Computed values

Crystal; Symmetry; System; Theory; Remark; Result
aqueous scission of the silicon–oxygen bond in Si(OH)2F-OSiH3 (a molecular model for SiO2) by HF in the presence of H3O⁺; -; 1 M pre-complexed etchant, +3 explicit H2O, associative route; ωB97M-V/C-PCM//B3LYP-D4; this method missed its lab check; "relative Gibbs energy of the pre-reactive complex (25 °C, separated reactants as zero) 26.7 kJ/mol; ΔG at 25 °C from the separated reactants to the first transition state (Si–F bond formation with hydrogen transfer) 68.8 kJ/mol; Gibbs free energy of the first intermediate (adduct) relative to the separated reactants at 25 °C 48.2 kJ/mol; ΔG(IM2) relative to isolated reactants (adduct, T = 25 °C) 31.6 kJ/mol; free energy at 25 °C of the third activated complex (cleavage of the Si-O bond) with the separated reactants taken as zero 42.1 kJ/mol; product-complex free energy at 25 °C, referenced to the free reactants 26.0 kJ/mol"
Cl⁻ production by DEA to gas-phase YCl3(C2H4) with YCl2(C2H4) as the neutral fragment; -; -; ωB97M-V//ωB97X-D3(BJ); not checked against measurements; 0 K thermochemical limit for the reaction 1.26 eV
hydrogenated amorphous silicon, with 10% H (modelled as H12Si108); -; reaction Si-H + H2 → Si-H + H2 of one molecule with one Si-H bond, at one 1.5 Å bond picked as typical, with the attacked Si bonded to H at 1.50, Si at 2.38, Si at 2.39 and Si at 2.41 Å, and the leaving H to 1 Si, before the molecule comes; r2SCAN+rVV10; a learned potential made the glass; "attacked-Si Bader charge 0.58 e; net atomic charge of the leaving H from Bader analysis -0.64 e"
gas-phase reaction Y(NiPr2)3 → Y(NiPr2)2 + NiPr2; -; -; a collision-limit estimate on r2SCAN-D4//PBE0-D3(BJ); not checked against measurements; "upper-bound log10 k(p→∞) at 200 °C, with k in s⁻¹ -17.1; upper-bound log10 k(p→∞) at 300 °C, with k in s⁻¹ -10.5; upper-bound log10 k(p→∞) at 400 °C, with k in s⁻¹ -5.8"
Cu_Si defect 3.1 Å beneath the Ni-terminated (100) surface of δ-Ni2Si; -; lattice parameters b < a < c; rev-vdW-DF2; -; "height h of Cu above the top atoms of the bare surface -3.09 Å; off-site displacement of Cu 0.04 Å; distance from the copper atom to its nearest nickel neighbor 2.35 Å; Bader net atomic charge Q(Cu) -0.01 e; maximum displacement of the host atoms 0.14 Å"
α-cristobalite SiO2(101) with single silanols (one OH per surface Si) at 4.9 per nm²; -; "reaction Y-O-H* + Hf(NMe2)4 → Y-O-Hf(NMe2)3* + HNMe2 (next cycle's ligand exchange; following O-H* + YCp3 → O-Y(C5H5)2* + CpH and then O-Y(C5H5)2* + H2O → O-Y(C5H5)(OH)* + CpH and then O-Y(C5H5)(OH)* + H2O → O-Y(OH)2* + CpH; the grafted Y is bonded to three O and one OH of the surface), in-plane supercell area 1.63 nm²"; r2SCAN+rVV10; "a surface group had already gained or lost an atom, unlike in the equation; the reference surface relaxed to a lower form; the starting fragment isn't quite the equation's"; "q_Bader of the reacting O atom at the TS -1.34 e; q_Bader of the reacting H atom at the TS 0.57 e; q_Bader of the reacting Hf atom at the TS 2.49 e; q_Bader of the reacting N atom at the TS -1.24 e"
cubic aluminium; Fm-3m; self-supporting film (orientation (111), thickness 0.69 nm), 3 atomic planes, ordered array of 7.3 O adatoms per nm² on the upper surface; r2SCAN; not checked against measurements; adsorption energy per O atom relative to ½ O2 (negative = bound, no ZPE) -4.93 eV
surface reaction CH3C(O)2CHC(CH3)O(ads) → acac(ads) + O(ads) on Mo(110); -; acac: acetylacetonate; RPBE//rev-vdW-DF2; -; intrinsic activation energy of the surface step, from the adsorbed reactant 0.03 eV
amorphous In-Ga-Zn oxide (In:Ga:Zn = 2:3:1); -; "Ga atom (bonded to 4 O; 3.73 Å from the defect) at interstitial H (charge -1; as a hydroxyl; nearest metals Ga at 2.4 Å, In at 2.6 Å, Ga at 2.6 Å, In at 3.0 Å and Zn at 3.1 Å)"; r2SCAN; "such values missed their lab check; a learned potential made the glass; metals trap two of the electrons, and in HSE06 such forms are almost never as stable as charge +1"; "⁷¹Ga C_Q -14.9 MHz; electric field gradient asymmetry parameter 0.72"
the gas-phase ion-pair formation e⁻ + HfCp(OH)3 → HfCp(OH)2⁺ + OH⁻ + e⁻; -; -; PBE0-D3(BJ)//ωB97X-D3(BJ); not checked against measurements; 0 K thermochemical limit for the reaction 9.47 eV
unsupported w-ZnO(11-20) film (P6_3mc, 10 cation layers); -; double-sided HCl adsorption, 1 per side per 29 Å² cell; r2SCAN+rVV10; not checked against measurements; "average net cation charge from Bader analysis in cation layer 1 from the surface, mean of both surfaces 1.25 e; average net cation charge from Bader analysis in cation layer 2 from the surface, mean of both surfaces 1.27 e; average net cation charge from Bader analysis in cation layer 3 from the surface, mean of both surfaces 1.27 e; average net cation charge from Bader analysis in cation layer 4 from the surface, mean of both surfaces 1.27 e; average net cation charge from Bader analysis in cation layer 5 from the surface, mean of both surfaces 1.27 e"
single Cu adatom on Cu(111) under 3% biaxial compressive strain; -; -; RPBE; not checked against measurements; adatom migration barrier for hopping in the most favorable direction 0.038 eV
Σ5 (310)[001] symmetric tilt grain boundary in rock-salt TiN; -; -; LAK + Landauer transport; the same calculation in r2SCAN missed its lab check on pure metals' clean boundaries; "AR 1.64 fΩ m²; mean electron reflectance 66.2 %; Landauer G/A 0.4046 ×10¹⁵ S/m²"
intermediate of the gas-phase ligand exchange Rh(CH2CHCHCH2)Cp + Al(CH3)3 → Rh(CH2CHCHCH2)(CH3) + Al(CH3)2Cp; -; singlet state, old and new bonds both present; PBE0-D3(BJ)//ωB97X-D3(BJ); not checked against measurements; relative enthalpy at 298 K (vs. separated reactants) 23.2 kJ/mol
a 6-atom Mg cluster on W(110); -; unreacted with the surface; RPBE; "the same calculation in r2SCAN+rVV10 missed its lab check; a larger cell may hold a lower, longer shape"; energy of the heaped or upright form less the flat-lying form 1.25 eV
TiP-type zirconium monoarsenide; P6_3/mmc; geometry optimized at the r²SCAN level; PBEsol + Boltzmann transport with a constant mean free path; the same calculation in r2SCAN missed its lab check; "ordinary Hall coefficient R0 at 295 K in a weak field parallel to a (negative for electron-like carriers) -9.56 ×10⁻¹⁰ m³/C; low-field ordinary RH (295 K, H ∥ c) -8.53 ×10⁻¹⁰ m³/C; direction-averaged ordinary low-field Hall coefficient RH at 295 K (negative for electrons) -9.22 ×10⁻¹⁰ m³/C"
an extra Zn atom in amorphous SiO2 with one OH group to six Si; -; charge +1, Fermi level at mid-gap, mean over cells' lowest sites; r2SCAN; "not checked against measurements; the glass is a bond-switching model"; "E_sol vs. bulk Zn 1.65 eV; solution energy (atomic Zn reference) 0.18 eV"
SiCl adlayer on the Si-terminated MoSi2(112) surface (tetragonal phase); -; slab cell with a surface area of 1.24 nm²; r2SCAN+rVV10//rev-vdW-DF2; "not checked against measurements; the surface itself rearranges"; "E_f/adsorbate (mean) at 3.2 per nm², gas references SiH4, HCl and H2 -1.35 eV; E_f/adsorbate (mean) at 8.1 per nm², gas references SiH4, HCl and H2 -1.15 eV"
the gas-phase dissociative ionization e⁻ + Mo(O)EtCl → MoEtCl + O⁺ + 2 e⁻; -; -; r2SCAN-D4//ωB97X-D3(BJ); "not checked against measurements; a ground state's spin is unsure"; 0 K thermochemical limit for the reaction 20.01 eV
otherwise H-covered 4H-SiC(000-1); -; "reaction CH3* + H* → CH2* + H2(g) (elimination from an adsorbed fragment; the group's H leaves with the other site's H) at two neighbouring top atoms (C-CH3 and C-H), 0.98 nm² cell"; HSE06-D3(BJ)//r2SCAN+rVV10; not checked against measurements; "activation energy 4.30 eV; ΔE‡_rev (adsorbed products → TS) 0.18 eV"
amorphous phase of In-Ga-Zn-O with 1:1:4 cation stoichiometry; -; O atom (bonded to 1 Ga and 3 Zn at 1.86 to 2.03 Å), pristine, quenched model 3; HSE06 on r2SCAN geometries; "such values missed their lab check; a learned potential made the glass"; oxygen-17 quadrupolar coupling C_Q -2.77 MHz
bond-breaking step that turns adsorbed AlFI into adsorbed AlI plus fluorine adatom on Al/Rh-terminated RhAl(110); -; -; RPBE//rev-vdW-DF2; "this method puts whole depositions too far uphill; a pose with a barely broken bond is lower"; reaction energy with each species adsorbed separately 0.59 eV
an As dangling bond (backed by two Ga and one In) with added H near the interface of Al2O3 on In0.5Ga0.5As(110); -; 0.6 Å into the In0.5Ga0.5As from interface 1, the upper (110) face of In0.5Ga0.5As against Al2O3; r2SCAN; "one site in one model; the defect moves or rebonds away from this site; a lower structure may be missing; not checked against measurements"; "binding energy (positive if bound) relative to interstitial H 8.0 Å into the In0.5Ga0.5As (Fermi level at the VBM of In0.5Ga0.5As) 0.41 eV; binding energy (positive if bound) relative to interstitial H 8.0 Å into the In0.5Ga0.5As (Fermi level at mid-gap of In0.5Ga0.5As) 0.41 eV; binding energy (positive if bound) relative to interstitial H 8.0 Å into the In0.5Ga0.5As (Fermi level at the CBM of In0.5Ga0.5As) 0.41 eV"
gas-phase dissociative electron attachment e⁻ + SiHMe2 → SiMe2 + H⁻; -; -; ωB97M-V//ωB97X-D3(BJ); not checked against measurements; 0 K thermochemical limit for the reaction 1.91 eV
Si(001)/SiO2 interface; -; Si dangling bond (backed by three Si, a model of the Pb1 centre) near the interface, 0.6 Å into the Si from interface 2, total charge 0, reaction: Si-H + H′2 → Si-H′ + HH′; r2SCAN + harmonic transition-state theory; "one path at one site in one model; only H's modes are counted; no tunnelling; the same calculation in HSE06 missed its lab check"; "KIE (kH/kD) of the forward reaction at 125 °C 2.4; KIE (kH/kD) of the forward reaction at 400 °C 2.2; kH/kD for the reverse reaction at 125 °C 2.3; kH/kD for the reverse reaction at 400 °C 2.2"
cubic indium monophosphide; F-43m; Cl_i defect; HSE06; "a lower state may be missing; this method missed its lab check"; "most positive stable charge 1 e; minimum stable charge q_min -1 e"
isolated system of one neutral helium atom and one neutral nitrogen atom; -; lowest electronic state found, positive when N carries the partial positive charge; scalar-relativistic r2SCAN; -; "electric dipole moment μ(r = 1.2 Å) -1.55 D; electric dipole moment μ(r = 1.3 Å) -0.91 D; electric dipole moment μ(r = 1.4 Å) -0.76 D; electric dipole moment μ(r = 1.5 Å) -0.61 D; electric dipole moment μ(r = 1.6 Å) -0.48 D; electric dipole moment μ(r = 1.8 Å) -0.28 D"
ferroelectric o-phase (Pca21) Hf0.5Zr0.5O2 (001) layer between two grounded Mo (110) contacts; -; bcc Mo strained to fit an ordered-alloy film of 8 cation layers, sharp interfaces, single domain, P defined relative to cubic fluorite, top-electrode interface with 100% La substitution in the outermost cation layer and 1/2 O removed per substituent, poled away from the top electrode; LDA on r2SCAN+rVV10 geometries; the same calculation in HSE06 missed its lab check; "electron Schottky barrier height with polarization pointing away from the interface 1.91 eV; electron Schottky barrier height with polarization pointing toward the interface 1.15 eV; hole barrier Φh at the interface with negative bound polarization charge 2.08 eV; p-type SBH (polarization into the interface) 2.84 eV"
a-In-Ga-O (cation ratio In:Ga = 3:1); -; "In atom (bonded to 5 O; 2.47 Å from the defect) at an O vacancy (charge +2; the missing O was bonded to 3 In; nearest metals In at 2.3 Å, In at 2.4 Å, In at 2.5 Å, In at 2.8 Å and Ga at 3.7 Å)"; LAK on r2SCAN geometries; "such values missed their lab check, which had only other elements; a learned potential made the glass"; ¹¹⁵In NMR quadrupolar coupling parameter C_Q 190 MHz
S substituting for Sc at the Σ3 (112)[1-10] symmetric tilt grain boundary in L1_2 Al3Sc; -; site of lowest segregation energy, one solute atom per 1.64 nm²; r2SCAN; -; "shortest S–Al interatomic distance involving the solute 2.45 Å; shortest S–Sc interatomic distance involving the solute 2.57 Å; S solute charge from Bader analysis -1.62 e; S solute Voronoi volume 19.0 Å3"
(0001)-oriented α-Al2O3 with a hydroxylated surface (5.1 terminal and 5.1 bridging OH sites/nm²); -; band of the O-H stretch of OH bonded to Al (7 modes per cell), 1.4 nm² per periodic cell; r2SCAN+rVV10; not checked against measurements; infrared intensity per cell for polarization perpendicular to the surface 180 km/mol
β-trisilicon tetranitride; P6_3/m; vanadium-on-Si substitution, μ_tot(q = +1) = 0 μB, μ_tot(q = 0) = 1 μB; HSE06; such values missed their lab check; emission linewidth at 0 K for electron capture by the +1 charge state 0.63 eV